the gas-phase reaction SnF → Sn + F was studied in PBE0-D3(BJ) (remark: spin-orbit coupling is treated only roughly), where its length of the Sn-F bond to the dissociating ligand before dissociation equals 1.949 Å, its total Wiberg-Mayer bond order to the leaving ligand equals 0.71, its relaxed force constant of the breaking bond equals 323 N/m, its net Bader charge on the leaving group in the reactant equals -0.75 e and its vertical electronic dissociation energy (unrelaxed fragments) equals 475 kJ mol⁻¹.